At the DFT-r2SCAN level, Au1 Li5 O4 in C2/m, monoclinic shows a quadrupole resonance frequency of ⁷Li of 0.216 MHz and a quadrupole coupling of ⁷Li of 0.431 MHz. According to DFT-r2SCAN, α-lithium nitride has a quadrupole resonance frequency of ⁷Li of 0.353 MHz and a quadrupole coupling of ⁷Li of 0.706 MHz. At the DFT-r2SCAN level, LiSi in I41/a shows a quadrupole resonance frequency of ⁷Li of 0.026 MHz and a quadrupole coupling of ⁷Li of 0.046 MHz.